DFT results

amorphous InGaZnO4 (cooled at 270 K/ps), O atom (bonded to 2 In, 1 Ga and 1 Zn; 3.92 Å from the defect) at interstitial H (charge +1; as a hydroxyl; nearest metals Zn at 2.4 Å, Zn at 2.5 Å, Ga at 2.6 Å, In at 2.8 Å and Zn at 2.8 Å) by r2SCAN meta-GGA (remark: not checked against measurements; a learned potential made the glass; includes a lasting rearrangement of the glass; without the cell's charged background, about 0.2 eV higher per unit of positive charge; with the core hole its sign may differ) -> O 1s XPS binding energy shift (initial-state approximation) referenced to the mean of all O sites in the defect-free film 0.72 eV, O 1s binding energy shift without final-state effects, relative to the same atom in the absence of the defect 0.08 eV